First-principles data

We ran r2SCAN+SOC on p-type carriers in CuSbAs2 (I-42d, No. 122) (remark: The undoped crystal's own electrons and holes change the coefficient by 10 μV/K or more up to 10²⁰ per cm³ at 300 K, up to 10²⁰ at 600 K and up to 10²¹ at 900 K, and the second set's often at heavier doping and lower temperature too. Those values hang on the overlap, and on giving electrons and holes the same relaxation time. r2SCAN can close a real gap. HSE06 gives these bands no gap) and found that its Seebeck coefficient at 300 K and a carrier concentration of 1e+18 cm⁻³ is 2 uV/K, its Seebeck coefficient at 300 K and a carrier concentration of 1e+19 cm⁻³ is 4 uV/K, its Seebeck coefficient at 300 K and a carrier concentration of 1e+20 cm⁻³ is 15 uV/K and its Seebeck coefficient at 300 K and a carrier concentration of 1e+21 cm⁻³ is 29 uV/K.
When electrons in the conduction band of orthorhombic calcium hafnate is calculated with r2SCAN+SOC, the Seebeck coefficient at 300 K and a carrier concentration of 1e+18 cm⁻³ is -496 uV/K, the Seebeck coefficient at 300 K and a carrier concentration of 1e+19 cm⁻³ is -303 uV/K, the Seebeck coefficient at 300 K and a carrier concentration of 1e+20 cm⁻³ is -146 uV/K and the Seebeck coefficient at 300 K and a carrier concentration of 1e+21 cm⁻³ is -61 uV/K.
When electrons in the conduction band of zirconium tetrafluoride (P2_1/c, No. 14) is calculated with r2SCAN+SOC, the Seebeck coefficient at 300 K and a carrier concentration of 1e+18 cm⁻³ is -635 uV/K, the Seebeck coefficient at 300 K and a carrier concentration of 1e+19 cm⁻³ is -438 uV/K, the Seebeck coefficient at 300 K and a carrier concentration of 1e+20 cm⁻³ is -245 uV/K and the Seebeck coefficient at 300 K and a carrier concentration of 1e+21 cm⁻³ is -89 uV/K.
When holes in LiSmGe (P-62m) is calculated with r2SCAN+SOC (remark: The undoped crystal's own electrons and holes change the coefficient by 10 μV/K or more up to 10²⁰ per cm³ at 300 K, up to 10²⁰ at 600 K and up to 10²¹ at 900 K, and the second set's often at heavier doping and lower temperature too. Those values, of which some even have their sign reversed, hang on the overlap, and on giving electrons and holes the same relaxation time. r2SCAN can close a real gap. In the DFT code and without spin-orbit coupling, HSE06 gives these bands no gap), the Seebeck coefficient at 300 K and a carrier concentration of 1e+18 cm⁻³ is -57 uV/K, the Seebeck coefficient at 300 K and a carrier concentration of 1e+19 cm⁻³ is -39 uV/K, the Seebeck coefficient at 300 K and a carrier concentration of 1e+20 cm⁻³ is 88 uV/K and the Seebeck coefficient at 300 K and a carrier concentration of 1e+21 cm⁻³ is 54 uV/K.
We ran r2SCAN+SOC on electrons in the conduction band of lithium hexahydroxoplatinate(IV) (P-3, No. 147) and found that its Seebeck coefficient at 300 K and a carrier concentration of 1e+18 cm⁻³ is -666 uV/K, its Seebeck coefficient at 300 K and a carrier concentration of 1e+19 cm⁻³ is -468 uV/K, its Seebeck coefficient at 300 K and a carrier concentration of 1e+20 cm⁻³ is -273 uV/K and its Seebeck coefficient at 300 K and a carrier concentration of 1e+21 cm⁻³ is -101 uV/K.
When electrons in the conduction band of lanthanum fluoride (P6_3/mmc, No. 194) is calculated with HSE06+SOC (remark: The electrons are so heavy that they may hop rather than move in bands, which the calculation assumes), the Seebeck coefficient at 300 K and a carrier concentration of 1e+18 cm⁻³ is -757 uV/K, the Seebeck coefficient at 300 K and a carrier concentration of 1e+19 cm⁻³ is -559 uV/K, the Seebeck coefficient at 300 K and a carrier concentration of 1e+20 cm⁻³ is -362 uV/K and the Seebeck coefficient at 300 K and a carrier concentration of 1e+21 cm⁻³ is -173 uV/K.
We ran HSE06+SOC on p-type carriers in Bi2LaLi3 (P-3m1, No. 164) and found that its Seebeck coefficient at 300 K and a carrier concentration of 1e+18 cm⁻³ is -19 uV/K, its Seebeck coefficient at 300 K and a carrier concentration of 1e+19 cm⁻³ is -16 uV/K, its Seebeck coefficient at 300 K and a carrier concentration of 1e+20 cm⁻³ is 28 uV/K and its Seebeck coefficient at 300 K and a carrier concentration of 1e+21 cm⁻³ is 20 uV/K.
When electrons in the conduction band of lithium scandium pyrophosphate (P2_1, No. 4) is calculated with HSE06+SOC, the Seebeck coefficient at 300 K and a carrier concentration of 1e+18 cm⁻³ is -659 uV/K, the Seebeck coefficient at 300 K and a carrier concentration of 1e+19 cm⁻³ is -461 uV/K, the Seebeck coefficient at 300 K and a carrier concentration of 1e+20 cm⁻³ is -266 uV/K and the Seebeck coefficient at 300 K and a carrier concentration of 1e+21 cm⁻³ is -92 uV/K.
When electrons in the conduction band of NH4LiBeF4 (Pna2_1, No. 33) is calculated with r2SCAN+SOC, the Seebeck coefficient at 300 K and a carrier concentration of 1e+18 cm⁻³ is -438 uV/K, the Seebeck coefficient at 300 K and a carrier concentration of 1e+19 cm⁻³ is -244 uV/K and the Seebeck coefficient at 300 K and a carrier concentration of 1e+20 cm⁻³ is -85 uV/K.
When electrons in the conduction band of NiK2As2 (Cmcm, No. 63) is calculated with r2SCAN+SOC (remark: The undoped crystal's own electrons and holes change the coefficient by 10 μV/K or more up to 10¹⁸ per cm³ at 300 K, up to 10¹⁹ at 600 K and up to 10²⁰ at 900 K, and the second set's often at heavier doping and lower temperature too. Those values hang on the gap, and on giving electrons and holes the same relaxation time. r2SCAN usually makes a gap too narrow. HSE06 gives these bands a gap of 1.41 eV), the Seebeck coefficient at 300 K and a carrier concentration of 1e+18 cm⁻³ is -506 uV/K, the Seebeck coefficient at 300 K and a carrier concentration of 1e+19 cm⁻³ is -319 uV/K, the Seebeck coefficient at 300 K and a carrier concentration of 1e+20 cm⁻³ is -139 uV/K and the Seebeck coefficient at 300 K and a carrier concentration of 1e+21 cm⁻³ is -65 uV/K.
We ran HSE06+SOC on electrons in the conduction band of GeSe2O6 (P2_1/c, No. 14) and found that its Seebeck coefficient at 300 K and a carrier concentration of 1e+18 cm⁻³ is -493 uV/K, its Seebeck coefficient at 300 K and a carrier concentration of 1e+19 cm⁻³ is -297 uV/K, its Seebeck coefficient at 300 K and a carrier concentration of 1e+20 cm⁻³ is -123 uV/K and its Seebeck coefficient at 300 K and a carrier concentration of 1e+21 cm⁻³ is -34 uV/K.
When electrons in the conduction band of beta-iron tetraphosphide is calculated with r2SCAN+SOC (remark: The undoped crystal's own electrons and holes change the coefficient by 10 μV/K or more up to 10¹⁸ per cm³ at 900 K, and the second set's often at heavier doping and lower temperature too. Those values hang on the gap, and on giving electrons and holes the same relaxation time. r2SCAN usually makes a gap too narrow), the Seebeck coefficient at 300 K and a carrier concentration of 1e+18 cm⁻³ is -594 uV/K, the Seebeck coefficient at 300 K and a carrier concentration of 1e+19 cm⁻³ is -400 uV/K, the Seebeck coefficient at 300 K and a carrier concentration of 1e+20 cm⁻³ is -227 uV/K and the Seebeck coefficient at 300 K and a carrier concentration of 1e+21 cm⁻³ is -90 uV/K.
We ran r2SCAN+SOC on p-type carriers in ScSr2O3F (P4/nmm, No. 129) and found that its Seebeck coefficient at 300 K and a carrier concentration of 1e+18 cm⁻³ is 625 uV/K, its Seebeck coefficient at 300 K and a carrier concentration of 1e+19 cm⁻³ is 426 uV/K, its Seebeck coefficient at 300 K and a carrier concentration of 1e+20 cm⁻³ is 228 uV/K and its Seebeck coefficient at 300 K and a carrier concentration of 1e+21 cm⁻³ is 57 uV/K.
When p-type carriers in Ir2ZnS4 (Fd-3m, No. 227) is calculated with r2SCAN+SOC (remark: The undoped crystal's own electrons and holes change the coefficient by 10 μV/K or more up to 10¹⁸ per cm³ at 900 K, and the second set's often at heavier doping and lower temperature too. Those values hang on the gap, and on giving electrons and holes the same relaxation time. r2SCAN usually makes a gap too narrow. HSE06 gives these bands a gap of 2.13 eV), the Seebeck coefficient at 300 K and a carrier concentration of 1e+18 cm⁻³ is 737 uV/K, the Seebeck coefficient at 300 K and a carrier concentration of 1e+19 cm⁻³ is 539 uV/K, the Seebeck coefficient at 300 K and a carrier concentration of 1e+20 cm⁻³ is 342 uV/K and the Seebeck coefficient at 300 K and a carrier concentration of 1e+21 cm⁻³ is 148 uV/K.
We ran HSE06+SOC on electrons in the conduction band of lithium triniobate (Cmcm, No. 63) and found that its Seebeck coefficient at 300 K and a carrier concentration of 1e+18 cm⁻³ is -561 uV/K, its Seebeck coefficient at 300 K and a carrier concentration of 1e+19 cm⁻³ is -363 uV/K, its Seebeck coefficient at 300 K and a carrier concentration of 1e+20 cm⁻³ is -176 uV/K and its Seebeck coefficient at 300 K and a carrier concentration of 1e+21 cm⁻³ is -41 uV/K.
When electrons in the conduction band of langasite-type BNGS is calculated with HSE06+SOC, the Seebeck coefficient at 300 K and a carrier concentration of 1e+18 cm⁻³ is -590 uV/K, the Seebeck coefficient at 300 K and a carrier concentration of 1e+19 cm⁻³ is -394 uV/K, the Seebeck coefficient at 300 K and a carrier concentration of 1e+20 cm⁻³ is -212 uV/K and the Seebeck coefficient at 300 K and a carrier concentration of 1e+21 cm⁻³ is -63 uV/K.